Calculated properties

Compound & Symmetry & System & Theory & Remark & Result & expt. \\
\hline
tetragonal W$_{2}$Si & I4/mcm & neutral tungsten vacancy (V$_{\mathrm{W}}$), 24-atom cell, Si-rich growth conditions & PET-OMat-S (machine-learned potential) & - & formation energy 1.4 eV & - \\
(100)-oriented orthorhombic Hf$_{2}$ZrCN$_{2}$ surface & Immm & 9.7 Å thick layer & PBEsol & - & D(E) averaged from about 0.2 eV below to about 0.2 eV above E$_{F}$ 0.375 states/eV per atom & - \\
(101)-oriented tetragonal Ta$_{5}$Fe surface & P4/mmm & 12.1 Å thick layer & r2SCAN & - & surface formation energy 2.9 J/m² & - \\
monoclinic In$_{2}$GaAs$_{3}$ & Pm & carbon at the arsenic position (C$_{\mathrm{As}}$) (site 3 of 6), site fraction 1/12 & HSE06 & doubtful: it includes the strain energy of another functional's geometry & substitution energy E$_{sub}$ 3.7 eV & - \\
monoclinic Sn$_{5}$Ge$_{3}$Si$_{4}$ & Pm & neutral antisite silicon on the tin sublattice (Si$_{\mathrm{Sn}}$) (site 5 of 5), 24-atom supercell & PBEsol & - & D(E) averaged from about 0.4 eV below to about 0.4 eV above E$_{F}$ 0.112 states/eV per atom & - \\
trigonal Hf$_{2}$Ti$_{3}$Nb$_{3}$C$_{4}$ & P3m1 & nitrogen at the carbon position (N$_{\mathrm{C}}$) (site 3 of 4), site fraction 1/16 & PBEsol & - & substitution energy E$_{sub}$ -1.6 eV & - \\
GeSi8C & Cm & neutral Si-on-Ge antisite, 60-atom cell, from the pure elements & r2SCAN+SOC & doubtful: it includes the strain energy of another functional's geometry & formation energy -0.1 eV & - \\
ZrTi3N4 & I4/mmm & - & EV93 & - & D(E) averaged from about 0.2 eV below to about 0.2 eV above E$_{F}$ 0.429 states/eV per atom & - \\
RuCo2Ni & P4/mmm & neutral O interstitial, 32-atom cell & PBEsol & - & D(E) averaged from about 0.4 eV below to about 0.4 eV above E$_{F}$ 1.379 states/eV per atom; spin polarisation in the vicinity of the Fermi level -6.02 %; M$_{tot}$ per cell 31.23 μ_B; largest local magnetic moment (spin contribution) 1.390 μ_B & - \\
cubic Cr$_{4}$Ru$_{8}$Be$_{3}$Sn & Pm$\bar{3}$m & - & MACE-MPA-0 (machine-learned potential) & - & speed of sound (shear waves, polycrystal) 3.055 km s⁻¹; Debye temperature from elastic constants 436.4 K & - \\
BaNiSi & Cmce & - & PBEsol & - & incompressibility 61 GPa & - \\
tetragonal UPS & P4/nmm & arsenic at the sulfur position (As$_{\mathrm{S}}$), site fraction 1/8 & MS-B86bl & - & D(E) averaged from about 0.4 eV below to about 0.4 eV above E$_{F}$ 1.484 states/eV per atom; spin polarisation in the vicinity of the Fermi level 70.64 %; M$_{tot}$ per cell 15.91 μ_B; largest local magnetic moment (spin contribution) 2.005 μ_B & - \\
monoclinic CaBiS$_{2}$Br & C2/m & oxygen at the sulfur position (O$_{\mathrm{S}}$) (4-fold site), site fraction 1/12 & r2SCAN & - & cell length a 13.40 angstrom; lattice parameter b 4.027 angstrom; length of lattice vector c 9.966 angstrom; mean dopant-site bond length (CN = 4) 2.371 angstrom; relative variation of the volume per atom -2.593 % & - \\
NbNiGe & Pnma & - & r2SCAN & - & mean atomic volume 14 A^3/atom & - \\
monoclinic TiP$_{4}$ & C2/c & - & r2SCAN & - & mean interatomic distance between titanium and its 6 nearest neighbouring atoms 2.488 angstrom & - \\
tetragonal VCoPt$_{2}$ & P4/mmm & - & PBEsol & - & D(E) averaged from about 0.4 eV below to about 0.4 eV above E$_{F}$ 1.341 states/eV per atom; spin polarisation in the vicinity of the Fermi level 13.38 %; largest local magnetic moment (spin contribution) 0.380 μ_B & - \\
YSi$_{2}$ (yttrium disilicide) & - & (110)-oriented film, ~8 Å thick, outermost Y replaced by Sc & HISS+SOC & - & work function 4.0 eV & - \\
(001)-oriented monoclinic Mg$_{2}$IrZn$_{2}$ surface & C2/c & 6.6 Å thick layer & HSE06 & doubtful: it includes the strain energy of another functional's geometry & surface formation energy 1.2 J/m² & - \\
rhombohedral In$_{6}$Sn$_{7}$ & R$\bar{3}$m & - & MACE-MPA-0 (machine-learned potential) & - & mean atomic volume 29 A^3/atom & - \\
monoclinic ordered W$_{0.4}$Mo$_{0.6}$S$_{1.2}$Se$_{0.8}$ & Cm & two-dimensional (2D) nanosheet, layer number N = 1 & optB88-vdW & - & conduction-band effective mass 0.47 m_e & - \\
orthorhombic Ba$_{4}$P$_{2}$O & Cmce & - & PET-MAD-S 1.6 (machine-learned potential) & - & mean atomic volume 32 A^3/atom & - \\
tetragonal Na$_{2}$CdSiSe$_{4}$ & I$\bar{4}$2m & neutral copper interstitial defect (Cu$_{\mathrm{i}}$), pure-element reservoirs, 32-atom supercell & HSE06 & doubtful: it includes the strain energy of another functional's geometry & formation energy 2.1 eV & - \\
tetragonal AgHg$_{2}$AlS$_{4}$ & I$\bar{4}$2m & indium at the mercury position (In$_{\mathrm{Hg}}$), site fraction 1/8 & r2SCAN & - & calculated widest DOS gap near the Fermi level E$_{F}$ 0.840 eV; calculated electronic gap between occupied and empty levels 0.000 eV & - \\
(10$\bar{1}$0)-oriented hexagonal CaY$_{2}$Ag$_{6}$ surface & P6/mmm & 7.0 Å thick layer & r2SCAN & - & D(E) averaged from about 0.2 eV below to about 0.2 eV above E$_{F}$ 0.512 states/eV per atom & - \\
triclinic Ag$_{2}$MnCl$_{5}$ & P1 & neutral antisite manganese on the silver sublattice (Mn$_{\mathrm{Ag}}$) (4-fold site), 32-atom supercell & HSE03 & - & calculated electronic gap between occupied and empty levels 0.979 eV; M$_{tot}$ per cell 22 μ_B; largest local magnetic moment (spin contribution) 4.524 μ_B & - \\
rhombohedral lanthanum iron oxide & R$\bar{3}$c & - & HSEsol & - & net spin moment 1.0 μB/atom & LaFeO3 (orthorhombic perovskite, Pnma): saturation moment per atom = 0.0088 μB (single crystal, in a saturating field, weak ferromagnetic moment of canted antiferromagnet, bulk) \\
orthorhombic Au$_{8}$CuIn$_{2}$ & Immm & - & r2SCAN & - & D(E) averaged from about 0.4 eV below to about 0.4 eV above E$_{F}$ 0.305 states/eV per atom & - \\
Cd2SnGeAs4 & I-4 & (100) surface, 9.0 Å film & r2SCAN & - & ionization energy 4.9 eV & - \\
(100)-oriented tetragonal BaSe$_{2}$S surface & P$\bar{4}$2$_{1}$m & 10.6 Å thick layer & SevenNet-l3i5 (machine-learned potential) & - & surface formation energy 0.2 J/m² & - \\
triclinic ordered TaW$_{2.5}$Mo$_{0.5}$N$_{4}$ & P1 & chlorine at the nitrogen position (Cl$_{\mathrm{N}}$) (site 8 of 8), site fraction 1/16 & r2SCAN+SOC & doubtful: it includes the strain energy of another functional's geometry & substitution energy E$_{sub}$ 4.9 eV & - \\
wurtzite-kesterite Ag$_{2}$ZnSiS$_{4}$ & - & magnesium at the silver position (Mg$_{\mathrm{Ag}}$) (site 1 of 2), site fraction 1/8 & HSE06 & - & calculated widest DOS gap near the Fermi level E$_{F}$ 2.856 eV; calculated electronic gap between occupied and empty levels 0.000 eV & undoped Ag2ZnSiS4 (Pc): optical gap = 3.28 eV \\
V6WO12 & R-3 & (10-11) surface, 11.2 Å film & r2SCAN+rVV10 & doubtful: it includes the strain energy of another functional's geometry & surface formation energy 1.5 J/m² & - \\